Relaxed structures from a DFT study of atomic Cl adsorbed on Si-terminated tetragonal WSi2(112) precovered with 18.5 W per nm²

They can include metastable forms and reference structures, such as a clean host or a free molecule. Learned potentials proposed many of the starting structures, and made any amorphous part.

A slab (ClSi60W47), relaxed in rev-vdW-DF2 with the first 48 atoms held:
108
Lattice="12.8777 0 0 -3.2607 9.6582 0 0 0 27.5" pbc="T T F"
Si 3.079 3.092 6
Si 9.518 3.092 6
Si -0.154 6.311 6
Si 6.285 6.311 6
Si 3.051 9.531 6
Si 9.49 9.531 6
Si 5.51 2.3 6.67
Si 11.949 2.3 6.67
Si 2.276 5.519 6.67
Si 8.715 5.519 6.67
Si -0.957 8.739 6.67
Si 5.482 8.739 6.67
W 1.479 1.485 7.322
W 7.918 1.485 7.322
W 4.685 4.705 7.322
W 11.124 4.705 7.322
W 1.451 7.924 7.322
W 7.89 7.924 7.322
Si 3.887 0.671 7.973
Si 10.326 0.671 7.973
Si 0.654 3.89 7.973
Si 7.093 3.89 7.973
Si 3.86 7.109 7.973
Si 10.299 7.109 7.973
Si 3.085 3.098 8.643
Si 9.524 3.098 8.643
Si -0.148 6.317 8.643
Si 6.29 6.317 8.643
Si 3.057 9.537 8.643
Si 9.496 9.537 8.643
W 5.493 2.283 9.294
W 11.932 2.283 9.294
W 2.26 5.503 9.294
W 8.699 5.503 9.294
W -0.973 8.722 9.294
W 5.465 8.722 9.294
Si 1.462 1.468 9.946
Si 7.901 1.468 9.946
Si 4.668 4.688 9.946
Si 11.107 4.688 9.946
Si 1.435 7.907 9.946
Si 7.874 7.907 9.946
Si 3.893 0.676 10.616
Si 10.332 0.676 10.616
Si 0.66 3.896 10.616
Si 7.099 3.896 10.616
Si 3.866 7.115 10.616
Si 10.304 7.115 10.616
W 3.071 3.081 11.299
W 9.507 3.082 11.27
W -0.153 6.31 11.303
W 6.264 6.31 11.281
W 3.052 9.517 11.301
W 9.478 9.53 11.312
Si 5.497 2.285 11.91
Si 8.704 5.523 11.865
Si -0.968 8.735 11.947
Si 5.447 8.702 11.946
Si 11.916 2.274 11.956
Si 2.255 5.48 11.963
Si 11.11 4.699 12.526
Si 1.465 1.492 12.615
Si 7.917 1.457 12.608
Si 4.674 4.687 12.6
Si 1.459 7.927 12.584
Si 7.872 7.913 12.581
W 3.929 0.672 13.223
W 7.107 3.934 13.167
W 10.302 7.155 13.225
W 10.317 0.678 13.263
W 0.654 3.896 13.265
W 3.847 7.079 13.281
Si 9.468 3.026 13.935
Si -0.118 6.271 13.895
Si 3.063 3.084 13.974
Si 6.233 6.295 13.975
Si 3.078 9.496 13.989
Si 9.434 9.527 13.951
Si 8.655 5.663 14.367
Si 5.76 2.306 14.521
Si 5.424 8.626 14.623
Si -0.929 8.902 14.643
Si 11.857 2.365 14.707
Si 2.189 5.439 14.774
W 10.961 4.744 15.056
W 1.382 1.572 15.226
W 7.822 7.863 15.242
W 1.447 8.038 15.201
W 4.831 4.604 15.25
W 7.981 1.326 15.353
W 3.897 1.438 16.012
W 7.895 3.899 15.985
W 10.506 0.639 16.055
W 0.405 4.051 16.224
W -1.012 6.871 16.203
W 3.777 6.911 16.235
W -2.848 8.992 16.472
W 2.884 4.007 16.847
W 6.517 6.092 16.759
W 9.19 6.185 16.779
W 2.976 9.632 16.761
W 10.325 3.075 16.864
W 5.852 2.678 17.049
W 5.475 8.597 17.084
W -0.299 1.721 17.322
W 1.464 6.376 17.329
W -0.214 9.002 17.278
Cl 1.024 7.966 19.167

A slab (ClSi60W47), relaxed in rev-vdW-DF2 with the first 48 atoms held:
108
Lattice="12.8777 0 0 -3.2607 9.6582 0 0 0 27.5" pbc="T T F"
Si 3.079 3.092 6
Si 9.518 3.092 6
Si -0.154 6.311 6
Si 6.285 6.311 6
Si 3.051 9.531 6
Si 9.49 9.531 6
Si 5.51 2.3 6.67
Si 11.949 2.3 6.67
Si 2.276 5.519 6.67
Si 8.715 5.519 6.67
Si -0.957 8.739 6.67
Si 5.482 8.739 6.67
W 1.479 1.485 7.322
W 7.918 1.485 7.322
W 4.685 4.705 7.322
W 11.124 4.705 7.322
W 1.451 7.924 7.322
W 7.89 7.924 7.322
Si 3.887 0.671 7.973
Si 10.326 0.671 7.973
Si 0.654 3.89 7.973
Si 7.093 3.89 7.973
Si 3.86 7.109 7.973
Si 10.299 7.109 7.973
Si 3.085 3.098 8.643
Si 9.524 3.098 8.643
Si -0.148 6.317 8.643
Si 6.29 6.317 8.643
Si 3.057 9.537 8.643
Si 9.496 9.537 8.643
W 5.493 2.283 9.294
W 11.932 2.283 9.294
W 2.26 5.503 9.294
W 8.699 5.503 9.294
W -0.973 8.722 9.294
W 5.465 8.722 9.294
Si 1.462 1.468 9.946
Si 7.901 1.468 9.946
Si 4.668 4.688 9.946
Si 11.107 4.688 9.946
Si 1.435 7.907 9.946
Si 7.874 7.907 9.946
Si 3.893 0.676 10.616
Si 10.332 0.676 10.616
Si 0.66 3.896 10.616
Si 7.099 3.896 10.616
Si 3.866 7.115 10.616
Si 10.304 7.115 10.616
W 3.07 3.081 11.301
W 9.507 3.08 11.271
W -0.154 6.309 11.294
W 6.269 6.306 11.279
W 3.053 9.518 11.307
W 9.475 9.532 11.309
Si 5.495 2.277 11.917
Si 8.711 5.519 11.874
Si 5.448 8.703 11.946
Si 11.911 2.273 11.956
Si 2.256 5.48 11.959
Si -0.981 8.73 11.966
Si 11.107 4.701 12.523
Si 1.461 1.494 12.615
Si 7.926 1.464 12.612
Si 4.679 4.685 12.59
Si 1.462 7.925 12.571
Si 7.879 7.917 12.569
W 3.921 0.672 13.224
W 7.119 3.921 13.17
W 10.29 7.147 13.234
W 10.314 0.673 13.264
W 0.65 3.9 13.272
W 3.852 7.076 13.277
Si -0.118 6.295 13.88
Si 6.258 6.304 13.944
Si 9.457 3.005 14.012
Si 3.075 3.079 13.996
Si 3.086 9.509 14.004
Si 9.447 9.548 13.982
Si 8.662 5.607 14.397
Si 5.765 2.304 14.539
Si 5.433 8.627 14.622
Si 11.885 2.37 14.695
Si 2.191 5.449 14.762
Si -0.906 8.916 14.754
W 10.997 4.768 15.049
W 1.37 1.603 15.216
W 4.869 4.633 15.205
W 7.839 7.86 15.197
W 1.48 7.999 15.156
W 7.978 1.289 15.414
W 10.566 0.627 16.035
W 3.91 1.256 15.969
W 7.683 3.859 16.013
W 0.435 4.058 16.244
W 3.827 6.881 16.23
W -0.894 6.833 16.279
W -2.87 8.761 16.472
W 2.969 3.868 16.745
W 6.55 6.119 16.742
W 10.326 3.069 16.799
W 9.24 6.104 16.761
W 2.9 9.456 16.844
W 5.777 2.531 17.074
W 5.495 8.611 17.087
W -0.25 1.76 17.295
W 1.51 6.335 17.274
W -0.163 9.021 17.349
Cl 0.984 0.051 18.75

A slab (ClSi60W47), relaxed in rev-vdW-DF2 with the first 48 atoms held:
108
Lattice="12.8777 0 0 -3.2607 9.6582 0 0 0 27.5" pbc="T T F"
Si 3.079 3.092 6
Si 9.518 3.092 6
Si -0.154 6.311 6
Si 6.285 6.311 6
Si 3.051 9.531 6
Si 9.49 9.531 6
Si 5.51 2.3 6.67
Si 11.949 2.3 6.67
Si 2.276 5.519 6.67
Si 8.715 5.519 6.67
Si -0.957 8.739 6.67
Si 5.482 8.739 6.67
W 1.479 1.485 7.322
W 7.918 1.485 7.322
W 4.685 4.705 7.322
W 11.124 4.705 7.322
W 1.451 7.924 7.322
W 7.89 7.924 7.322
Si 3.887 0.671 7.973
Si 10.326 0.671 7.973
Si 0.654 3.89 7.973
Si 7.093 3.89 7.973
Si 3.86 7.109 7.973
Si 10.299 7.109 7.973
Si 3.085 3.098 8.643
Si 9.524 3.098 8.643
Si -0.148 6.317 8.643
Si 6.29 6.317 8.643
Si 3.057 9.537 8.643
Si 9.496 9.537 8.643
W 5.493 2.283 9.294
W 11.932 2.283 9.294
W 2.26 5.503 9.294
W 8.699 5.503 9.294
W -0.973 8.722 9.294
W 5.465 8.722 9.294
Si 1.462 1.468 9.946
Si 7.901 1.468 9.946
Si 4.668 4.688 9.946
Si 11.107 4.688 9.946
Si 1.435 7.907 9.946
Si 7.874 7.907 9.946
Si 3.893 0.676 10.616
Si 10.332 0.676 10.616
Si 0.66 3.896 10.616
Si 7.099 3.896 10.616
Si 3.866 7.115 10.616
Si 10.304 7.115 10.616
W 3.071 3.08 11.3
W 9.507 3.08 11.272
W -0.156 6.306 11.299
W 6.268 6.309 11.275
W 3.051 9.518 11.308
W 9.476 9.533 11.306
Si 5.502 2.284 11.916
Si 8.712 5.525 11.87
Si -0.972 8.728 11.948
Si 11.91 2.275 11.965
Si 2.248 5.48 11.966
Si 5.446 8.702 11.954
Si 11.106 4.698 12.542
Si 1.458 1.49 12.613
Si 7.921 1.462 12.615
Si 4.679 4.694 12.588
Si 1.461 7.916 12.58
Si 7.875 7.916 12.576
W 3.922 0.668 13.202
W 7.118 3.942 13.163
W 10.297 7.149 13.219
W 10.312 0.679 13.281
W 0.65 3.897 13.274
W 3.855 7.082 13.274
Si -0.14 6.274 13.904
Si 9.439 9.543 13.938
Si 9.467 3.024 13.972
Si 3.068 3.084 13.958
Si 6.246 6.306 13.962
Si 3.075 9.495 14.005
Si 8.664 5.635 14.385
Si 5.825 2.344 14.553
Si 5.431 8.616 14.642
Si 11.857 2.351 14.739
Si -0.883 8.886 14.677
Si 2.17 5.392 14.793
W 10.971 4.743 15.084
W 1.389 1.585 15.222
W 4.829 4.615 15.208
W 7.845 7.876 15.211
W 1.485 7.959 15.176
W 7.981 1.302 15.39
W 3.941 1.337 15.885
W 7.781 3.849 16.003
W 10.488 0.615 16.094
W 3.801 6.873 16.215
W 0.422 4.004 16.286
W -0.922 6.853 16.303
W -2.834 8.979 16.424
W 6.554 6.133 16.721
W 3.009 3.817 16.846
W 9.235 6.148 16.758
W 2.911 9.569 16.788
W 10.273 3.063 16.86
W 5.765 2.622 17.138
W 5.411 8.57 17.121
W -0.211 9.074 17.241
W -0.317 1.661 17.343
W 1.417 6.242 17.253
Cl 4.304 3.521 18.916
